tetragonal InTe (space group I4/mcm) / r2SCAN / net magnetic moment μ 0.00 μB per atom
ordered Hf0.25Zr0.75O2 (space group I-42m) / r2SCAN / net magnetic moment μ 0.00 μB per atom
Rb2CuInBr6 (space group I4/m) / r2SCAN+rVV10 / net magnetic moment μ 0.00 μB per atom
Co1 Ga5 Y1 (space group P4/mmm) / r2SCAN / net magnetic moment μ 0.00 μB per atom
Br1 Cs1 F2 Tl2 (space group P-3m1) / r2SCAN+rVV10 / net magnetic moment μ 0.00 μB per atom
Ge1 Li2 O3 (space group C2/c) / r2SCAN / net magnetic moment μ 0.00 μB per atom
Al2 Ca5 S8 (space group P-4) / r2SCAN / net magnetic moment μ 0.00 μB per atom
K2Hg3Ge2S8 (space group C2) / r2SCAN+rVV10 / net magnetic moment μ 0.00 μB per atom
Cs1 La1 Sn1 (space group Pnma) / r2SCAN / net magnetic moment μ 0.00 μB per atom
La1 Ni2 Zn1 (space group R-3m) / PBE / net magnetic moment μ 0.00 μB per atom
Na2CoS2 (space group P-4m2) / r2SCAN / net magnetic moment μ 0.00 μB per atom
Co1 Ge1 Mn3 (space group P213) / r2SCAN / net magnetic moment μ 0.00 μB per atom